{"formula": "CaNbIr2Zn", "sg": "F222", "xc": "r2SCAN", "DOS within ~0.4 eV of E_F [states/eV per atom]": 0.492}
{"formula": "delafossite copper(I) ferrite", "sg": "R-3m, No. 166", "observed": "ordered moment 4.4 μB (delafosite, for Fe)", "xc": "r2SCAN", "DOS within ~0.4 eV of E_F [states/eV per atom]": 0.242, "DOS spin polarization near E_F [%]": -1.43, "largest single-site spin moment (m_max) [Bohr magnetons]": 4.102}
{"formula": "CoHfSi", "sg": "P4/nmm, No. 129", "case": "V_{Hf}^0 defect, 24-atom simulation cell", "xc": "TM", "DOS within ~0.4 eV of E_F [states/eV per atom]": 0.621}
{"formula": "Zr3AlS", "sg": "Cmcm", "xc": "LDA", "DOS within ~0.4 eV of E_F [states/eV per atom]": 0.708}
{"formula": "Hf3Si", "sg": "I4/mmm, No. 139", "xc": "PBEsol", "DOS within ~0.4 eV of E_F [states/eV per atom]": 0.853}
{"formula": "ordered NbTe0.5Se0.5S", "sg": "Pm, No. 6", "xc": "rVV10", "DOS within ~0.4 eV of E_F [states/eV per atom]": 0.755, "mixing energy relative to NbSeS and NbTeS in the R3m structure [meV atom⁻¹]": -7.619}
{"formula": "palladium ditelluride (PdTe2)", "sg": "P-3m1, No. 164", "case": "Br_{Te} defect, 1 of 18 replaced", "xc": "r2SCAN+rVV10", "DOS within ~0.4 eV of E_F [states/eV per atom]": 0.453}
{"formula": "Ni7Pt4Fe5", "sg": "Pmmm, No. 47", "case": "Zn_{Ni} defect (site 1 of 5), dopant: Zn, 7.14%", "xc": "GAM", "DOS within ~0.4 eV of E_F [states/eV per atom]": 0.801, "DOS spin polarization near E_F [%]": -65.19, "net spin magnetic moment per cell [Bohr magnetons]": 43.06, "largest single-site spin moment (m_max) [Bohr magnetons]": 3.191}
{"formula": "Y2Cu4SnGe3", "sg": "C222", "case": "Li substituting for Cu (site 3 of 3), 1 in 12", "xc": "r2SCAN", "DOS within ~0.4 eV of E_F [states/eV per atom]": 0.308}
{"formula": "VIr2", "sg": "I41/amd", "xc": "LDA", "DOS within ~0.4 eV of E_F [states/eV per atom]": 0.889, "largest single-site spin moment (m_max) [Bohr magnetons]": 0.000}
{"formula": "In3TiSc12", "sg": "P4/mmm, No. 123", "case": "Ti_{Sc}^0 defect (site 3 of 5), 32-atom simulation cell", "xc": "BEEF-vdW", "DOS within ~0.4 eV of E_F [states/eV per atom]": 1.476}
{"formula": "AuNi3Hf4", "sg": "Pm, No. 6", "xc": "r2SCAN+rVV10", "DOS within ~0.4 eV of E_F [states/eV per atom]": 0.634}
{"formula": "Sc3Pt2Zn9", "sg": "C2/m", "case": "neutral Zn vacancy (8-fold site), 28-atom cell", "xc": "BEEF-vdW", "DOS within ~0.4 eV of E_F [states/eV per atom]": 0.565}
{"formula": "rock-salt hafnium(III) nitride", "xc": "WC", "DOS within ~0.4 eV of E_F [states/eV per atom]": 0.303}
{"formula": "NiAs-type CuSn", "case": "Ti_{Sn} defect, 1 of 16 replaced", "xc": "PBEsol", "DOS within ~0.4 eV of E_F [states/eV per atom]": 0.422, "DOS spin polarization near E_F [%]": 5.22, "net spin magnetic moment per cell [Bohr magnetons]": 0.803, "largest single-site spin moment (m_max) [Bohr magnetons]": 0.500}
{"formula": "SnRu3Sc2", "sg": "P-3m1, No. 164", "case": "Fe_{Ru} defect (next to 6 Sc and 2 Sn), 1 of 18 replaced", "xc": "HSE06", "DOS within ~0.4 eV of E_F [states/eV per atom]": 0.396, "DOS spin polarization near E_F [%]": -1.89, "net spin magnetic moment per cell [Bohr magnetons]": 2.471, "largest single-site spin moment (m_max) [Bohr magnetons]": 3.167}
{"formula": "BiZr2As", "sg": "P63/mmc, No. 194", "case": "Sb_{Bi} defect, 1 of 8 replaced", "xc": "EV93", "DOS within ~0.4 eV of E_F [states/eV per atom]": 0.348}
{"formula": "CrSi4P4", "sg": "P1, No. 1", "case": "Se_{P} defect (site 1 of 4), 1 of 16 replaced", "xc": "PBEsol", "DOS within ~0.4 eV of E_F [states/eV per atom]": 0.244, "net spin magnetic moment per cell [Bohr magnetons]": 7, "largest single-site spin moment (m_max) [Bohr magnetons]": 1.796}
{"formula": "Co5MnV2Ta4", "sg": "Amm2, No. 38", "xc": "r2SCAN", "DOS within ~0.4 eV of E_F [states/eV per atom]": 0.933, "DOS spin polarization near E_F [%]": -4.65, "largest single-site spin moment (m_max) [Bohr magnetons]": 2.626, "mixing energy relative to Ta2VMn3 and Ta2VCo3 in the P63/mmc structure [meV atom⁻¹]": -13.89}
{"formula": "ZnIr4La2Ge3", "sg": "P-4m2, No. 115", "case": "H_{i}^0 defect, 30-atom simulation cell", "xc": "HSE06", "DOS within ~0.4 eV of E_F [states/eV per atom]": 0.416}
{"formula": "Pd3Se8", "sg": "R-3", "case": "Fe substituting for Pd, 1 in 9", "xc": "vdW-DF2", "DOS within ~0.4 eV of E_F [states/eV per atom]": 0.533}
{"formula": "Al4InAu3Ca2", "sg": "P-4m2, No. 115", "xc": "HSE06", "DOS within ~0.4 eV of E_F [states/eV per atom]": 0.355}
{"formula": "B2 CoFe", "sg": "Pm-3m", "case": "Cu substituting for Fe, 1 in 16", "xc": "r2SCAN+rVV10", "DOS within ~0.4 eV of E_F [states/eV per atom]": 0.332, "DOS spin polarization near E_F [%]": -16.20, "net spin magnetic moment per cell [Bohr magnetons]": 72.19, "largest single-site spin moment (m_max) [Bohr magnetons]": 3.059}
{"formula": "SnIr2LaGe", "sg": "Cmme, No. 67", "xc": "mBEEF", "DOS within ~0.4 eV of E_F [states/eV per atom]": 0.544}
{"formula": "Nb3Se4", "sg": "P63/m, No. 176", "case": "Te_{Se} defect (6-fold site), 1 of 24 replaced", "xc": "SOGGA11", "DOS within ~0.4 eV of E_F [states/eV per atom]": 0.460}
{"formula": "PtScGe", "sg": "Pnma, No. 62", "case": "Sc_{i}^0 defect, 24-atom simulation cell", "xc": "optB88-vdW", "remark": "doubtful: the cell, or its vacuum, may be too small for this result", "DOS within ~0.4 eV of E_F [states/eV per atom]": 0.412}
{"formula": "Au4PdIr3La8", "sg": "R-3m, No. 166", "case": "Pd_{Au}^0 defect (site 1 of 2), 32-atom simulation cell", "xc": "HSE06", "DOS within ~0.4 eV of E_F [states/eV per atom]": 0.485}
{"formula": "Pd4Sr3Sb4", "sg": "Pmmm, No. 47", "case": "V_{Sr}^0 defect (12-fold site), 33-atom simulation cell", "xc": "rev-vdW-DF2", "DOS within ~0.4 eV of E_F [states/eV per atom]": 0.404}
{"formula": "SnPd5Si", "sg": "P4/mmm, No. 123", "case": "Ge_{Si} defect, 1 of 4 replaced", "xc": "HSE06", "DOS within ~0.4 eV of E_F [states/eV per atom]": 0.159}
{"formula": "InZnZr4C2", "sg": "Amm2, No. 38", "xc": "r2SCAN", "DOS within ~0.4 eV of E_F [states/eV per atom]": 0.527}
{"formula": "IrFe26", "sg": "Fm-3m, No. 225", "xc": "r2SCAN", "DOS within ~0.4 eV of E_F [states/eV per atom]": 0.854, "DOS spin polarization near E_F [%]": -58.96, "largest single-site spin moment (m_max) [Bohr magnetons]": 2.679}
{"formula": "FeAl3Si2", "sg": "I4cm", "xc": "optB88-vdW", "DOS within ~0.4 eV of E_F [states/eV per atom]": 0.234}